orthorhombic Ti4AgCu3 (space group Amm2) / DFT-PBE / E_f: -0.1 eV per atom
Ag2InAlO4 (space group P-6m2) / DFT-PBE / E_f: -1.4 eV per atom
trigonal Mg3Se2Te (space group P3m1) / DFT (r2SCAN) / E_f: -1.3 eV per atom
half-Heusler TiNiSn (space group F-43m) / PW91 / E_f: -0.5 eV per atom
rhombohedral LiNiF3 (space group R-3) / PBE+U / E_f: -2.7 eV per atom
cubic V6FeNi (space group Pm-3) / DFT-PBE / E_f: -0.2 eV per atom
orthorhombic Pb7S2Se5 (space group Immm) / PET-MAD-S 1.6 (machine-learned potential) / E_f: -0.7 eV per atom
Sr2HfZrO6 (space group C2/m) / DFT-PBE (remark: doubtful: it includes the strain energy of another functional's geometry) / E_f: -3.3 eV per atom
tetragonal La2NiSiS6 (space group P4/mmm) / DFT (LDA) (remark: doubtful: it includes the strain energy of another functional's geometry) / E_f: -1.3 eV per atom
hexagonal WNbS4 (space group P-6m2) / MS2 (remark: doubtful: it includes the strain energy of another functional's geometry) / E_f: -0.9 eV per atom
tetragonal WMoO6 (space group P4mm) / rSCAN (remark: doubtful: it includes the strain energy of another functional's geometry) / E_f: -2.2 eV per atom
orthorhombic HfTi2MoO8 (space group Imm2) / WC (remark: doubtful: it includes the strain energy of another functional's geometry) / E_f: -3.0 eV per atom
monoclinic AuAsP2O7 (space group C2) / DFT (r2SCAN) (remark: doubtful: it includes the strain energy of another functional's geometry) / E_f: -1.6 eV per atom
hexagonal platinum digermanide (space group P6/mmm) / AM05 (remark: doubtful: it includes the strain energy of another functional's geometry) / E_f: 0.2 eV per atom
monoclinic In2Ga3Sb5 (space group C2) / DFT-PBE / E_f: -0.1 eV per atom
trigonal CuBi2InSe5 (space group P3m1) / PBE+D3(BJ) / E_f: -0.3 eV per atom
MoReS4 (space group Cm) / rev-vdW-DF2 / E_f: -0.7 eV per atom
monoclinic Mg2CdZnS4 (space group C2/m) / DFT (r2SCAN) (remark: doubtful: it includes the strain energy of another functional's geometry) / E_f: -1.2 eV per atom
monoclinic Cu2Al2SSe3 (space group C2) / DFT-PBEsol (remark: doubtful: it includes the strain energy of another functional's geometry) / E_f: -0.6 eV per atom
low cristobalite (silicon(IV) oxide) / WC (remark: doubtful: it includes the strain energy of another functional's geometry) / E_f: -2.8 eV per atom [observed: formation enthalpy = -909.5 kJ/mol, or -3.142 eV/atom (α-cristobalite, 298 K)]
rhombohedral CsNaClI (space group R3m) / PET-OMAD-S (machine-learned potential) / E_f: -1.7 eV per atom
TiHI (space group P63/mmc) / BLYP (remark: doubtful: it includes the strain energy of another functional's geometry) / E_f: -0.1 eV per atom
tetragonal yttrium nickel borocarbide (space group I4/mmm) / DFT-PBEsol / E_f: -0.6 eV per atom
tetragonal TmCo4Sn8 (space group I4/mmm) / DFT-PBE / E_f: 0.1 eV per atom